diffusion Monte Carlo on cohesion (with LDA's fixed nodes) predicts that Sr₂AsI (space group R3̄m) has a DMC atomization energy per atom of 3.64 eV/atom.
diffusion Monte Carlo on cohesion (with LDA's fixed nodes) gives orthorhombic NaClO₄ a DMC atomization energy per atom of 2.79 eV/atom. As measured, it has a cohesive energy of 2.818 eV per atom.
diffusion Monte Carlo on cohesion (with LDA's fixed nodes) predicts that BaSc2O4 (space group C2/c) has a DMC atomization energy per atom of 6.55 eV/atom.
diffusion Monte Carlo on cohesion (with LDA's fixed nodes) gives rock-salt CaS (space group Fm-3m) a DMC atomization energy per atom of 4.86 eV/atom. When it is measured, the cohesive energy is 219.1 kcal/mol (rock salt).
diffusion Monte Carlo on cohesion (with LDA's fixed nodes) predicts that MgZr2O5 (space group C2/c) has a DMC atomization energy per atom of 6.94 eV/atom.
diffusion Monte Carlo on cohesion (with LDA's fixed nodes) gives PbCs₂Cl₆ (space group Fm3̄m) a DMC atomization energy per atom of 3.04 eV/atom.
diffusion Monte Carlo on cohesion (with LDA's fixed nodes) predicts that NaAl(CO3)(OH)2 (space group Imma) has a DMC atomization energy per atom of 5.07 eV/atom.
diffusion Monte Carlo on cohesion (with LDA's fixed nodes) gives Al₂SiTe (space group I4̄2d) a DMC atomization energy per atom of 3.76 eV/atom.
diffusion Monte Carlo on cohesion (with LDA's fixed nodes) gives Al9Si2O16(BO3) (space group Cm) a DMC atomization energy per atom of 6.48 eV/atom.
diffusion Monte Carlo on cohesion (with LDA's fixed nodes) gives BaSb₂O₆ (space group P3̄1m) a DMC atomization energy per atom of 4.79 eV/atom.
diffusion Monte Carlo on cohesion (with LDA's fixed nodes) gives gray Se a DMC atomization energy per atom of 2.47 eV/atom. In experiments on Se (P3121), the cohesive energy is 227.2 kJ/mol (sublimation enthalpy at 298 K).
diffusion Monte Carlo on cohesion (with LDA's fixed nodes) gives Ba₃SiO₅ (space group I4/mcm) a DMC atomization energy per atom of 5.85 eV/atom.
diffusion Monte Carlo on cohesion (with LDA's fixed nodes) predicts that MgO (space group Fm3̄m) has a DMC atomization energy per atom of 5.16 eV/atom. Experimentally, it has a cohesive energy of 239 kcal/mol, or 5.18 eV per atom (six-coordinate structure).
diffusion Monte Carlo on cohesion (with LDA's fixed nodes) predicts that Na₂S (space group P6₃/mmc) has a DMC atomization energy per atom of 2.90 eV/atom. In the lab, Na2S (Fm-3m) shows a cohesive energy of 208 kcal/mol, or 3.01 eV per atom (298 K).
diffusion Monte Carlo on cohesion (with LDA's fixed nodes) gives Ba₅OS₄ (space group R3̄m) a DMC atomization energy per atom of 4.94 eV/atom.
diffusion Monte Carlo on cohesion (with LDA's fixed nodes) gives monazite-type CaSeO4 (space group P21/c) a DMC atomization energy per atom of 4.36 eV/atom.
diffusion Monte Carlo on cohesion (with LDA's fixed nodes) gives Sr2MgTeO6 (space group C2/m) a DMC atomization energy per atom of 4.78 eV/atom.
diffusion Monte Carlo on cohesion (with LDA's fixed nodes) predicts that Cs2(N3)Cl (space group P4/mbm) has a DMC atomization energy per atom of 3.67 eV/atom.
diffusion Monte Carlo on cohesion (with LDA's fixed nodes) predicts that PbSb2O6-type CaSb₂O₆ has a DMC atomization energy per atom of 4.86 eV/atom.
diffusion Monte Carlo on cohesion (with LDA's fixed nodes) gives GaK₃F₆ (space group Fm3̄m) a DMC atomization energy per atom of 4.20 eV/atom.
diffusion Monte Carlo on cohesion (with LDA's fixed nodes) gives Sr₂CN₂Br₂ (space group C2/m) a DMC atomization energy per atom of 5.00 eV/atom.
diffusion Monte Carlo on cohesion (with LDA's fixed nodes) gives Ba2TeCl2 (space group P-3m1) a DMC atomization energy per atom of 4.47 eV/atom.
diffusion Monte Carlo on cohesion (with LDA's fixed nodes) gives MgCa₂O₃ (space group P3̄m1) a DMC atomization energy per atom of 5.28 eV/atom.
diffusion Monte Carlo on cohesion (with LDA's fixed nodes) predicts that C4N4Te (space group P212121) has a DMC atomization energy per atom of 5.19 eV/atom.